Compound; Symmetry; System; Theory; Remark; Result
Ac2SeSBr2; P-4m2, tetragonal; -; GGA-PBEsol; -; average volume per atom 31.8 Å^3/atom
RbKTl2Au4Te4; C2/m, monoclinic; -; HSE; doubtful: it includes the strain energy of another functional's geometry; alloy formation enthalpy from the P-3m1 parent compounds KTlAu2Te2 and RbTlAu2Te2 1.338 meV/atom
InGa2AlSb4; I-42m; -; r²SCAN; -; reciprocal of the direction-averaged inverse hole effective mass 0.085 m_0
Ba2LuPO6; Fm-3m, cubic; +1.6% biaxial strain in the (001) plane; GGA-PBEsol; -; static dielectric constant κ 24.3